compound, symmetry, case, functional, remark, result
InLaSc, "P4/nmm, No. 129", -, hybrid DFT (HSE06), -, DOS within ~0.2 eV of E_F 1.222 states/eV per atom
Cu₃IrRh₃, "P6₃/m, No. 176", "(0001) surface plane, 6.5 Å film", DFT (r2SCAN), -, DOS within ~0.2 eV of E_F 1.109 states/eV per atom
In₂LaPd₈, "P1̄, No. 2", "(010) surface plane, 12.3 Å film", hybrid DFT (HSE06), -, DOS within ~0.2 eV of E_F 0.316 states/eV per atom
Hf₅In, "P4/mmm, No. 123", -, r2SCAN+SOC, -, DOS within ~0.2 eV of E_F 1.023 states/eV per atom
AgBaSn, "P4/nmm, No. 129", "(100) surface plane, 7.3 Å film", BEEF-vdW, doubtful, DOS within ~0.2 eV of E_F 0.893 states/eV per atom
Ca4Mg, P-421c, -, vdW-DF2, -, DOS within ~0.2 eV of E_F 1.339 states/eV per atom
GaIrV, -, "(101̄0) surface slab, about 12 Å thick (on the ordered crystal's own axes)", hybrid DFT (HSE06), -, DOS within ~0.2 eV of E_F 0.501 states/eV per atom
C₂GaGeSc₄, "P6̄m2, No. 187", "(112̄0) surface plane, 8.2 Å film", DFT (PBEsol), doubtful, DOS within ~0.2 eV of E_F 0.421 states/eV per atom
LaGa4Al, Cmcm, "(110) surface, 8.6 Å film", DFT (PBEsol), doubtful, DOS within ~0.2 eV of E_F 0.320 states/eV per atom
La₂Pd₂Sn, -, "(100) surface slab, about 12 Å thick (on the ordered crystal's own axes), with Lu for the outermost La", DFT (PBEsol), -, DOS within ~0.2 eV of E_F 0.469 states/eV per atom
AsLaNRu, "P4/nmm, No. 129", -, MVS, -, DOS within ~0.2 eV of E_F 0.366 states/eV per atom
AuGaZn₂, "P4/mmm, No. 123", -, DFT-LDA, -, DOS within ~0.2 eV of E_F 0.264 states/eV per atom; Fermi-surface average of v_F 10.12 10⁵ m/s
Hf3N, R-3c, "(11-20) surface, 11.0 Å film", DFT (PBEsol), -, DOS within ~0.2 eV of E_F 0.794 states/eV per atom
TaMoS2Se2, Pmc21, "sheet, 1 layer", optB88-vdW, -, DOS within ~0.2 eV of E_F 0.513 states/eV per atom
Ca₂Zn₃, "Immm, No. 71", "(100) surface plane, 4.4 Å film", hybrid DFT (HSE06), doubtful, DOS within ~0.2 eV of E_F 0.791 states/eV per atom
Hf6NO, R-3, "(10-10) surface, 8.0 Å film", r2SCAN+D3(BJ), -, DOS within ~0.2 eV of E_F 0.638 states/eV per atom
CuInRhZr, "F4̄3m, No. 216", "(110) surface plane, 11.3 Å film", hybrid DFT (HSE06), -, DOS within ~0.2 eV of E_F 0.462 states/eV per atom
Cl₂Co₂O₄Sr₃, "I4/mmm, No. 139", "(101) surface plane, 7.6 Å film", DFT-LDA, -, DOS within ~0.2 eV of E_F 0.611 states/eV per atom; maximum local spin moment 2.266 μ_B
Ag₂La₃Zn, -, "(110) surface slab, about 11 Å thick ({110} on the underlying cubic axes)", DFT (r2SCAN), -, DOS within ~0.2 eV of E_F 0.978 states/eV per atom
Cu₂Ni₃Sn₂, "Cm, No. 8", "(010) surface plane, 5.8 Å film", DFT (r2SCAN), -, DOS within ~0.2 eV of E_F 0.555 states/eV per atom
AsRu₆Ti₅, "Immm, No. 71", "(001) surface plane, 19.3 Å film", BEEF-vdW, -, DOS within ~0.2 eV of E_F 0.521 states/eV per atom
AgLaSb₂, "P4/nmm, No. 129", "(100) surface plane, 6.6 Å film", DFT (r2SCAN), doubtful, DOS within ~0.2 eV of E_F 0.546 states/eV per atom
LaTiNi2Ge2, P-3m1, "(11-20) surface, 6.1 Å film", DFT (PBEsol), -, DOS within ~0.2 eV of E_F 1.074 states/eV per atom
PScSr, -, "(100) surface slab, about 10 Å thick (on the ordered crystal's own axes)", optB88-vdW, -, DOS within ~0.2 eV of E_F 0.861 states/eV per atom